Simulation summary

DFT-PBEsol gives a boron-on-nitrogen substitution (B_N) (site 3 of 3) in Zr4HfN5 [R-3m, rhombohedral] (5% B) an electronic density of states near the Fermi level (within about 0.4 eV) of 0.308 states/eV per atom.
revTPSS predicts that Cu5Ca [P6/mmm, hexagonal] has an electronic density of states near the Fermi level (within about 0.4 eV) of 0.394 states/eV per atom.
revTPSS gives rock-salt HfN [Fm-3m] an electronic density of states near the Fermi level (within about 0.4 eV) of 0.305 states/eV per atom.
optB86b-vdW predicts that an aluminum-on-silicon substitution (Al_Si) (site 1 of 4) in GeSi4C4Sn [Cm, monoclinic] (1 in 12) has an electronic density of states near the Fermi level (within about 0.4 eV) of 0.056 states/eV per atom.
WC gives a barium-on-strontium substitution (Ba_Sr) in Ag2SrGe2 [I4/mmm, tetragonal] (1 in 5) an electronic density of states near the Fermi level (within about 0.4 eV) of 0.334 states/eV per atom.
r2SCAN+rVV10 predicts that Pb2GaHg2Pt [R-3m, rhombohedral] has an electronic density of states near the Fermi level (within about 0.4 eV) of 0.350 states/eV per atom.
DFT-PBE predicts that SnGe4Si4C3 [Cm] has an electronic density of states near the Fermi level (within about 0.4 eV) of 0.147 states/eV per atom and a ΔH_mix relative to Ge5Si4C3 (Cm) and Sn5Si4C3 (Cm) of 35.25 meV atom⁻¹.
DFT-PBE predicts that an ultrathin sheet of ZrSnTeSSe2 has an electronic density of states near the Fermi level (within about 0.4 eV) of 0.186 states/eV per atom.
DFT-PBEsol predicts that cubic perovskite BaNbO3 [Pm-3m] (remark: doubtful) has an electronic density of states near the Fermi level (within about 0.4 eV) of 0.266 states/eV per atom.
DFT-PBE gives a boron-on-carbon substitution (B_C) (site 2 of 4) in NbSi2C3 [R3, rhombohedral] (1 in 12) an electronic density of states near the Fermi level (within about 0.4 eV) of 0.260 states/eV per atom.
DFT-PBE predicts that a neutral silicon antisite on the germanium site (Si_Ge) (3-fold site) in SnSi5C4Ge2 [P3m1, trigonal] (36-atom cell) has an electronic density of states near the Fermi level (within about 0.4 eV) of 0.166 states/eV per atom.
vdW-DF predicts that Mo2SiGe3 [Pmc2_1, orthorhombic] has an electronic density of states near the Fermi level (within about 0.4 eV) of 0.129 states/eV per atom.
DFT-PBEsol predicts that a fluorine-on-oxygen substitution (F_O) (next to 3 V) in V3Al3C4O4 [Pm, monoclinic] (25% F) has an electronic density of states near the Fermi level (within about 0.4 eV) of 0.350 states/eV per atom, a degree of spin polarisation around E_F of 59.38 %, a net spin magnetic moment per cell of 3.158 μ_B and a maximum atom-resolved spin moment of 1.681 μ_B.
DFT (r2SCAN) predicts that a tantalum-on-niobium substitution (Ta_Nb) in MoNbB4 [P6/mmm, hexagonal] (1 in 4) has an electronic density of states near the Fermi level (within about 0.4 eV) of 0.357 states/eV per atom.
DFT (r2SCAN) predicts that RhIr3O8 [P2/m] has an electronic density of states near the Fermi level (within about 0.4 eV) of 0.489 states/eV per atom.
PBE+D3(BJ) gives Nb2WMoS8 [P3m1] (remark: doubtful) an electronic density of states near the Fermi level (within about 0.4 eV) of 0.350 states/eV per atom.